Calculated properties

r2SCAN meta-GGA predicts that Si3O5Br2 (I-4) has a self-trapping energy of the hole polaron of 0.96 eV and a hole polaron level depth (ε_pol − E_VBM) of 2.35 eV.
r2SCAN meta-GGA predicts that BaSrTi2O6 (R3m) has a self-trapping energy of the hole polaron of 0.19 eV and a hole polaron level depth (ε_pol − E_VBM) of 0.90 eV.
r2SCAN+rVV10 gives Ti(SO3)(SO4) (R3) a self-trapping energy of the hole polaron of 1.33 eV and a hole polaron level depth (ε_pol − E_VBM) of 2.56 eV.
r2SCAN meta-GGA gives Rb2PtF6 (P-3m1) a self-trapping energy of the hole polaron of 0.92 eV and a hole polaron level depth (ε_pol − E_VBM) of 2.01 eV.
r2SCAN meta-GGA predicts that Li2ZnSiO4 (Pc) has a self-trapping energy of the hole polaron of 0.53 eV and a hole polaron level depth (ε_pol − E_VBM) of 1.84 eV.
r2SCAN+rVV10 gives CsCdCl3 (P63/mmc) a self-trapping energy of the hole polaron of 0.52 eV and a hole polaron level depth (ε_pol − E_VBM) of 2.16 eV.
r2SCAN meta-GGA predicts that Li2PbZrF8 (I-4) has a self-trapping energy of the hole polaron of 1.62 eV and a hole polaron level depth (ε_pol − E_VBM) of 3.53 eV.
r2SCAN, with self-interaction removed predicts that Nd3BiO4Cl4 (Pmm2) has a self-trapping energy of the hole polaron of 0.33 eV.
r2SCAN meta-GGA gives Na2O (Fm-3m) a self-trapping energy of the hole polaron of 0.52 eV and a hole polaron level depth (ε_pol − E_VBM) of 1.21 eV.
r2SCAN meta-GGA gives Cs2CdCl4 (I4/mmm) a self-trapping energy of the hole polaron of 0.87 eV, a hole polaron level depth (ε_pol − E_VBM) of 2.63 eV and an energy barrier for small-polaron hopping of holes of 0.20 eV.
r2SCAN meta-GGA predicts that CsAlO2 (Fd-3m) has a self-trapping energy of the hole polaron of 0.36 eV and a hole polaron level depth (ε_pol − E_VBM) of 1.05 eV.
r2SCAN+rVV10 predicts that alpha-AlO(OH) has a self-trapping energy of the hole polaron of 0.83 eV and a hole polaron level depth (ε_pol − E_VBM) of 2.47 eV.
r2SCAN+rVV10 gives β-SrBr2 (Fm-3m) a self-trapping energy of the hole polaron of 0.62 eV, a hole polaron level depth (ε_pol − E_VBM) of 2.28 eV and an energy barrier for small-polaron hopping of holes of 0.13 eV.
r2SCAN meta-GGA predicts that Na3Al2(PO4)3 (C2/c) has a self-trapping energy of the hole polaron of 0.77 eV and a hole polaron level depth (ε_pol − E_VBM) of 2.43 eV.
r2SCAN meta-GGA gives Cs2LiLuCl6 (Fm-3m) a self-trapping energy of the hole polaron of 0.88 eV and a hole polaron level depth (ε_pol − E_VBM) of 2.75 eV.
r2SCAN meta-GGA gives SrAs2O6 (P-31m) a self-trapping energy of the hole polaron of 0.90 eV and a hole polaron level depth (ε_pol − E_VBM) of 2.24 eV.
r2SCAN meta-GGA gives KNaBa2V2O8 (P-3m1) a self-trapping energy of the hole polaron of 0.89 eV and a hole polaron level depth (ε_pol − E_VBM) of 2.44 eV.
r2SCAN meta-GGA predicts that ordered Na0.5Li0.5Cl (R-3m) has a self-trapping energy of the hole polaron of 1.07 eV and a hole polaron level depth (ε_pol − E_VBM) of 3.02 eV.
r2SCAN meta-GGA predicts that MgPdF6 (R-3) has a self-trapping energy of the hole polaron of 0.57 eV and a hole polaron level depth (ε_pol − E_VBM) of 1.39 eV.
r2SCAN meta-GGA gives Rb2O2 (Immm) a self-trapping energy of the hole polaron of 0.68 eV and a hole polaron level depth (ε_pol − E_VBM) of 1.69 eV.
r2SCAN+rVV10 predicts that KCl3 (Pnnm) has a self-trapping energy of the hole polaron of 0.79 eV, a hole polaron level depth (ε_pol − E_VBM) of 2.45 eV and an energy barrier for small-polaron hopping of holes of 0.07 eV.
r2SCAN meta-GGA predicts that BaI2·H2O (Pnma) has a self-trapping energy of the hole polaron of 0.44 eV and a hole polaron level depth (ε_pol − E_VBM) of 1.63 eV.
r2SCAN meta-GGA predicts that cubic perovskite RbTaO3 has a self-trapping energy of the hole polaron of 0.40 eV and a hole polaron level depth (ε_pol − E_VBM) of 1.42 eV.
r2SCAN+rVV10 gives Be(OH)2 (P212121) a self-trapping energy of the hole polaron of 1.09 eV and a hole polaron level depth (ε_pol − E_VBM) of 3.42 eV.
r2SCAN meta-GGA gives magnetoplumbite-type PbAl12O19 a self-trapping energy of the hole polaron of 0.54 eV and a hole polaron level depth (ε_pol − E_VBM) of 1.63 eV.
r2SCAN+rVV10 gives BaBr2·2H2O (P4/nmm) a self-trapping energy of the hole polaron of 0.68 eV and a hole polaron level depth (ε_pol − E_VBM) of 2.01 eV.
r2SCAN+rVV10 predicts that tetragonal SrTiO3 (I4/mcm) has a self-trapping energy of the hole polaron of 0.17 eV and a hole polaron level depth (ε_pol − E_VBM) of 0.93 eV.
r2SCAN meta-GGA predicts that KTcO4 (Pnma) has a self-trapping energy of the hole polaron of 0.78 eV and a hole polaron level depth (ε_pol − E_VBM) of 2.22 eV.
r2SCAN meta-GGA gives K2SrTa2O7 (I4/mmm) a self-trapping energy of the hole polaron of 0.67 eV and a hole polaron level depth (ε_pol − E_VBM) of 1.90 eV.
r2SCAN meta-GGA predicts that K2NaScBr6 (P21/c) has a self-trapping energy of the hole polaron of 0.91 eV and a hole polaron level depth (ε_pol − E_VBM) of 2.46 eV.
r2SCAN meta-GGA predicts that SrTaSbO6 (P312) has a self-trapping energy of the hole polaron of 0.87 eV and a hole polaron level depth (ε_pol − E_VBM) of 2.51 eV.
r2SCAN+rVV10 gives ordered Sr0.25Ca0.75O (Cmmm) a self-trapping energy of the hole polaron of 0.30 eV and a hole polaron level depth (ε_pol − E_VBM) of 1.11 eV.